{"compound": "Ge2Ga2Se5", "space_group": "P-3m1", "method": "rev-vdW-DF2", "formation enthalpy [eV atom⁻¹]": -0.3}
{"compound": "CHf₅N₄", "space_group": "R3̄m, No. 166", "method": "PBEsol", "formation enthalpy [eV atom⁻¹]": -1.8}
{"compound": "Au₄GeLa₂Zn", "space_group": "R3̄m, No. 166", "method": "SevenNet-l3i5 (machine-learned potential)", "formation enthalpy [eV atom⁻¹]": -0.6}
{"compound": "Co₂Nb₂NiO₈", "space_group": "C2/c, No. 15", "method": "PBE+U", "formation enthalpy [eV atom⁻¹]": -2.2}
{"compound": "Ca₆CdSr", "space_group": "P4/mmm, No. 123", "method": "PBE", "remark": "doubtful: it includes the strain energy of another functional's geometry", "formation enthalpy [eV atom⁻¹]": 0.0}
{"compound": "CdRuPBi", "space_group": "R3m", "method": "PET-OMAD-S (machine-learned potential)", "formation enthalpy [eV atom⁻¹]": 0.0}
{"compound": "In₇P₃Sb₄", "space_group": "Imm2, No. 44", "method": "PBEsol+D3(BJ)", "formation enthalpy [eV atom⁻¹]": 0.0}
{"compound": "C₅Ge₃Si₈", "space_group": "Pm, No. 6", "method": "PBE", "remark": "doubtful: it includes the strain energy of another functional's geometry", "formation enthalpy [eV atom⁻¹]": 0.4}